First-principles data

When C15 Ni₂Zr is calculated with r2SCAN meta-GGA, the DOS near EF (about ±0.2 eV) is 0.942 states/eV per atom.
When AlZn₂ (Cmmm) is calculated with vdW-DF-C09, the DOS near EF (about ±0.2 eV) is 0.287 states/eV per atom.
We ran optB86b-vdW on SnIn₂Rh₂ (P3̄m1) and found that its DOS near EF (about ±0.2 eV) is 0.454 states/eV per atom.
We ran DFT-LDA on InTi₂C MAX phase ((101̄0)-plane biaxial strain: +2.4%) and found that its DOS near EF (about ±0.2 eV) is 0.332 states/eV per atom.
We ran GAM on AgBa₂O₃ (Immm) and found that its DOS near EF (about ±0.2 eV) is 0.138 states/eV per atom.
We ran r2SCAN meta-GGA on Ta₂TiCN₂ (P3̄m1) and found that its DOS near EF (about ±0.2 eV) is 0.424 states/eV per atom, its Drude plasma energy ħω_p averaged over directions is 8.173 eV, its ab-plane unscreened plasma frequency is 8.258 eV, its Drude plasma energy ħω_p along the c axis is 8.001 eV, its bulk resistivity × MFP, directional mean is 6.221 10⁻¹⁶ Ω m² and its bulk resistivity × MFP, basal plane is 6.133 10⁻¹⁶ Ω m².
We ran SG4 on Ti3Ga (Pm-3n) and found that its DOS near EF (about ±0.2 eV) is 1.204 states/eV per atom.
We ran HSE06 hybrid DFT on InCu3O2 (R-3m) and found that its DOS near EF (about ±0.2 eV) is 0.033 states/eV per atom.
We ran mBEEF on RuIrLa₄Ca₄ (I4/mmm) ((001)-plane biaxial strain: -0.5%) and found that its DOS near EF (about ±0.2 eV) is 0.821 states/eV per atom.
When MoNbVP₃ (R3) ((0001)-plane biaxial strain: -0.8%) is calculated with SOGGA, the DOS near EF (about ±0.2 eV) is 0.479 states/eV per atom, the energy relative to the unstrained structure is 1.752 meV/atom and the average in-plane normal stress (+ tensile, − compressive) is -2.329 GPa.
When Sn7Ge (Cm) (at 2 GPa) is calculated with r2SCAN meta-GGA, the DOS near EF (about ±0.2 eV) is 0.045 states/eV per atom.
When Sc₃Sb₂Te (P3̄m1) is calculated with r2SCAN meta-GGA, the DOS near EF (about ±0.2 eV) is 0.373 states/eV per atom, the Drude plasma energy ħω_p averaged over directions is 3.401 eV, the ab-plane unscreened plasma frequency is 3.592 eV, the Drude plasma energy ħω_p along the c axis is 2.984 eV, the bulk resistivity × MFP, directional mean is 24.40 10⁻¹⁶ Ω m² and the bulk resistivity × MFP, basal plane is 22.09 10⁻¹⁶ Ω m².
When Zn₂CuAg (P6₃/mmc) is calculated with DFT (PBEsol), the DOS near EF (about ±0.2 eV) is 0.361 states/eV per atom.
When Y2NiGa (P4/mmm) is calculated with rMS-RPBEl, the DOS near EF (about ±0.2 eV) is 0.576 states/eV per atom.
When Au₃Cr (Pm3̄m) is calculated with HSE06 hybrid DFT, the DOS near EF (about ±0.2 eV) is 0.214 states/eV per atom, the spin polarization ratio near the Fermi energy is -21.43 % and the maximum spin magnetic moment on a single atom is 4.196 μB.
We ran r2SCAN meta-GGA on MoW₂C₃ (Cm) and found that its DOS near EF (about ±0.2 eV) is 0.161 states/eV per atom, its Drude plasma energy ħω_p averaged over directions is 3.482 eV and its bulk resistivity × MFP, directional mean is 23.15 10⁻¹⁶ Ω m².
When TiWNb₂C₄ (Cm) is calculated with r²SCAN+SOC, the DOS near EF (about ±0.2 eV) is 0.699 states/eV per atom.
We ran DFT (PBEsol) on Rh₅Ag₂ (I4/mmm) (+2% axial strain in the [001] direction) and found that its DOS near EF (about ±0.2 eV) is 1.145 states/eV per atom, its energy relative to the unstrained structure is 3.404 meV/atom and its uniaxial normal stress (compression negative) is 3.784 GPa.
We ran WC on HfNb₂TaN₄ (Pmm2) and found that its DOS near EF (about ±0.2 eV) is 0.393 states/eV per atom.
We ran DFT (PBEsol) on Co₂NiGe₂ (P3m1) and found that its DOS near EF (about ±0.2 eV) is 0.868 states/eV per atom, its GH is 74.20 GPa, its VRH-averaged elastic modulus E is 197.2 GPa, its elastic constant C11 is 312.0 GPa, its elastic constant C12 is 178.6 GPa and its elastic constant C13 is 93.62 GPa.
When FeAu2Rh (I-4m2) (at 4 GPa) is calculated with r²SCAN+rVV10, the DOS near EF (about ±0.2 eV) is 0.435 states/eV per atom, the Fermi velocity averaged over the Fermi surface is 5.549 10⁵ m/s, the spin polarization ratio near the Fermi energy is -37.72 % and the maximum spin magnetic moment on a single atom is 3.429 μB.
We ran DFT-LDA on VHfSi (P4/nmm) and found that its DOS near EF (about ±0.2 eV) is 0.451 states/eV per atom.
We ran LDA+SOC on AlPd₂Zr (Fm3̄m) (fixed ZrPd₂In cell) and found that its DOS near EF (about ±0.2 eV) is 0.723 states/eV per atom and its Fermi velocity averaged over the Fermi surface is 3.941 10⁵ m/s.
We ran MS2 on ZnGaPdLa (R3m) and found that its DOS near EF (about ±0.2 eV) is 0.827 states/eV per atom and its Fermi velocity averaged over the Fermi surface is 4.041 10⁵ m/s.
When Y₃Mg₅ (I4/mmm) (fixed Mg₅Sc₃ cell) is calculated with rev-vdW-DF2, the DOS near EF (about ±0.2 eV) is 0.766 states/eV per atom.
We ran mBEEF on GaV₄Ge (P4/mmm) (+2% (001) biaxial strain, out-of-plane dimension fixed) and found that its DOS near EF (about ±0.2 eV) is 0.722 states/eV per atom, its energy relative to the unstrained structure is 16.43 meV/atom and its average in-plane normal stress (+ tensile, − compressive) is 8.661 GPa.
We ran DFT-LDA on WV₃ (Cmcm) and found that its DOS near EF (about ±0.2 eV) is 1.330 states/eV per atom.
When BiHf₂Sc₂Sb (I4mm) is calculated with HSE06 hybrid DFT, the DOS near EF (about ±0.2 eV) is 0.714 states/eV per atom.
When Ti4CdC2P (P-6m2) (on the lattice of Ti4InC2P) is calculated with r²SCAN+SOC, the DOS near EF (about ±0.2 eV) is 0.560 states/eV per atom.
When Pt (Fm-3m) is calculated with OFR2, the DOS near EF (about ±0.2 eV) is 1.786 states/eV per atom, the Fermi velocity averaged over the Fermi surface is 4.304 10⁵ m/s, the Drude plasma energy ħω_p averaged over directions is 8.804 eV and the bulk resistivity × MFP, directional mean is 3.517 10⁻¹⁶ Ω m². Experimentally, Pt (Fm-3m) has a plasma energy of 5.1 eV.
We ran r2SCAN meta-GGA on AgIrRu₂ (Pmmm) and found that its DOS near EF (about ±0.2 eV) is 1.077 states/eV per atom and its Fermi velocity averaged over the Fermi surface is 3.671 10⁵ m/s.
We ran HSE03+SOC on Sc2TiN2 (R-3m) and found that its DOS near EF (about ±0.2 eV) is 0.354 states/eV per atom.